| Compound | Symmetry | Theory | Result |
|---|---|---|---|
| ZrZn$_{2}$O$_{4}$ | Pc, monoclinic | DFT (r2SCAN) | enthalpy of formation -2.51 eV per atom |
| InIrO | P-3 | DFT (r2SCAN) | theoretical band-gap energy 0.00 eV |